First-principles data

Formula & Space group & System & Functional & Remark & Result \\
\hline
CHCC on Al/Cu-terminated θ-CuAl$_{2}$(101) & - & - & optB88-vdW//rev-vdW-DF2 & the same calculation in rev-vdW-DF2 missed its lab check; the surface itself rearranges & formation energy (against CH4(g) and H2(g)) 4.78 eV \\
hydroxylated wurtzite ZnO(0001), with 5.6 bridging OH per nm² & - & In atom (in C6H15InN; bonded to 2 C, and to 2 O of the surface) of the adsorbed product of the step O-H* + InMe2(dmp) → O-InMe(dmp)* + CH4 (dmp = 3-dimethylaminopropyl), coverage 0.92 per nm² & r2SCAN ΔSCF on r2SCAN+rVV10 geometries & its lab check passed, but had no case like this; the slab has an unscreened polarization field; the slab's own field lowers the top's lines by roughly 0.2 eV against the substrate's; its calibration, in a metal, may not carry over; the product may have lower forms & core-level In 3d5/2 binding energy (from the vacuum level of the adsorbate-free surface, calibrated to one measured line) 447.37 eV \\
gas-phase reaction of Ta((CH$_{3}$)$_{3}$CN)(N(CH$_{3}$)$_{2}$)3 with SiH$_{2}$Cl$_{2}$ giving Ta((CH$_{3}$)$_{3}$CN)(N(CH$_{3}$)$_{2}$)2(SiHCl$_{2}$) and HN(CH$_{3}$)$_{2}$ & - & - & ωB97M-V//ωB97X-D3(BJ) & - & Eckart tunneling factor at the highest transition state (100 °C) 1.4; Eckart tunneling factor at the highest transition state (200 °C) 1.2; Eckart tunneling factor at the highest transition state (300 °C) 1.1; Eckart tunneling factor at the highest transition state (400 °C) 1.1 \\
titanium trialuminide & I4/mmm, No. 139 & vanadium at the Al position, the lowest of the inequivalent sites, rich limits set by the pure elements or spontaneous vacancies, ignoring other compounds & r2SCAN & not checked against measurements & solution energy (Ti-rich, V from bulk V) 0.17 eV; solution energy (Al-rich, V from bulk V) 0.75 eV \\